Simulation summary

DFT (r2SCAN) gives Ti5Nb2 (space group C2/c) a calculated bandgap energy of 0.00 eV.

r²SCAN-L gives a sheet of Pd3NiSe8 (space group C2/m) (1 layer) a calculated bandgap energy of 0.56 eV.

hybrid DFT (HSE06) gives ThIrSi3 (space group I4mm) a calculated bandgap energy of 0.00 eV. Experiment gives it a band gap of 0 eV (tI10, a metal, no gap).

PBEsol+DMFT gives NiPt (space group I41/amd) a calculated bandgap energy of 0.00 eV. Experimentally, Pt0.5Ni0.5 (alloy, disordered fcc, Fm-3m) has a band gap of 0 eV (a metal, no gap).

vdW-DF-C09 predicts that CaPdCuZn(11-20) (space group R3m) (4.3 Å slab) has a calculated bandgap energy of 0.00 eV.

SCAN+rVV10 predicts that Pb3SnS4(010) (space group C2/m) (10.4 Å slab) has a calculated bandgap energy of 0.00 eV.

hybrid DFT (HSE06) gives ZnPbSe2 (space group P4/mmm) a calculated bandgap energy of 0.00 eV.

SOGGA11 predicts that YPt5Ga2 (space group Fmmm) has a calculated bandgap energy of 0.00 eV.

DFT (LDA) gives Ga2Si2O7 (space group P2_1/c) a calculated bandgap energy of 3.71 eV.

HSE12s predicts that RhNi4(110) (space group I4/mmm) (3.6 Å slab) has a calculated bandgap energy of 0.00 eV.

MS-PBEl predicts that Al2PAs (space group I-42d) has a calculated bandgap energy of 1.85 eV.

hybrid DFT (HSE06) predicts that ordered Mg0.5Zn0.5Ag(110) (space group Fm-3m) (6.8 Å slab) has a calculated bandgap energy of 0.00 eV.

HISS gives La2YNi(110) (space group Pnma) (8.6 Å slab) a calculated bandgap energy of 0.00 eV.

DFT-PBEsol predicts that the (10-10) surface of CdO (space group P63/m) (19.7 Å film) has a calculated bandgap energy of 0.41 eV. As measured, bulk CdO (Fm-3m) has an optical gap of 2.5 eV (direct).

DFT-PBEsol predicts that Zr2AgAl(100) (space group I4/mmm) (4.3 Å slab) has a calculated bandgap energy of 0.00 eV.

hybrid DFT (HSE06) gives the (010) surface of Ag3MnF7 (space group Cm) (10.6 Å film) a calculated bandgap energy of 2.30 eV.